Simulation summary

With BEEF-vdW, we obtain for a neutral vacancy on the copper sublattice (V_Cu) in MgCu2SnTe4 (space group No. 111) (vs. pure elements, 32 atoms/cell) (remark: doubtful: it includes the strain energy of another functional's geometry) a formation energy E_f of 0.39 eV. With r2SCAN+D3(BJ), we obtain for neutral calcium on the palladium site (Ca_Pd) (site 3 of 4) in Ca2Pd7GaP3 (space group No. 119) (vs. pure elements, 26 atoms/cell) a formation energy E_f of 0.52 eV. Calculations on NiSeS (space group No. 198) with DFT (LDA) (remark: doubtful: it includes the strain energy of another functional's geometry) yield an enthalpy of formation of -0.34 eV/atom. With HISS, we obtain for HfZrCoAs (space group No. 11) a theoretical band-gap energy of 0.00 eV. Calculations on FeCoAl2 (space group No. 123) with PBEsol+DMFT yield a largest local d moment surviving at long times in the paramagnet of 0.516 Bohr magnetons and a largest equal-time local magnetic moment of any d shell of 1.698 Bohr magnetons. With r2SCAN+SOC, we obtain for substitutional gold on the molybdenum site (Au_Mo) in Mo2GaC MAX phase (substituted fraction x = 1/16) (remark: doubtful: it includes the strain energy of another functional's geometry) a ΔE_sub of 1.79 eV. Calculations on CsNdHgSe3 (space group No. 63) with DFT-HSE06 yield a largest local spin magnetic moment μ_spin of 3.029 Bohr magnetons. Calculations on La8As5S3 (space group No. 166) with DFT-r2SCAN yield a stiffness matrix element C33 of 113.3 GPa, a stiffness matrix element C44 of 59.19 GPa, a Poisson's ratio from the Hill-averaged bulk and shear moduli of 0.251, a longitudinal acoustic velocity (polycrystalline average) of 4.778 km s⁻¹, a vt (polycrystal) of 2.755 km s⁻¹ and a θD^el of 299.2 K. Calculations on the (11-20) surface of ZrPdAg (space group P63/mmc) (4.7 Å film) with DFT-HSE06 (remark: doubtful) yield a work function of 4.17 eV. With DFT-PBEsol, we obtain for MgRuIrGe (space group F-43m) an average volume per atom of 13.8 Å³ per atom. Calculations on substitutional tin on the thallium site (Sn_Tl) in NaMoTl2F6 (space group No. 225) (substituted fraction x = 1/8) with DFT-PBEsol (remark: doubtful: the moment doesn't fit the electron count, so bands are partly filled on this k-mesh) yield a net spin magnetization integrated over the cell of 12.03 Bohr magnetons and a largest local spin magnetic moment μ_spin of 1.879 Bohr magnetons. With HISS, we obtain for an isolated sheet of BSe (space group No. 42) (2L) (remark: doubtful: the result may owe much to the strain of another method's geometry) an IP of 6.26 eV. With SevenNet-l3i5+D3(BJ) (machine-learned potential), we obtain for Ca4ZnO5 (space group No. 79) an isotropic shear modulus μ (Hill approximation) of 64.03 GPa, a Hill-averaged Young's modulus of 161.1 GPa, a stiffness matrix element C11 of 206.9 GPa, a stiffness matrix element C12 of 83.75 GPa, a stiffness matrix element C13 of 59.87 GPa and a stiffness matrix element C33 of 183.1 GPa. Calculations on the BaSr2RhO5(010) surface (space group No. 71) (5.9 Å thick) with rVV10+SOC yield a work function of 3.71 eV. Calculations on a neutral vacancy on the oxygen sublattice (V_O) (site 4 of 4) in La3CuO6 (space group No. 36) (cell size N_atoms = 40) with DFT-HSE06 yield a theoretical E_LUMO − E_HOMO of 1.977 eV, a net spin magnetization integrated over the cell of 6 Bohr magnetons and a largest local spin magnetic moment μ_spin of 0.952 Bohr magnetons. With PET-OMAD-S (machine-learned potential), we obtain for NbPt2Se2STe3 (space group No. 8) (remark: doubtful: it includes the strain energy of another functional's geometry) an excess enthalpy over a mechanical mixture of Cm NbPt2Se3Te3 and Cm NbPt2S3Te3 of -17.55 meV/atom.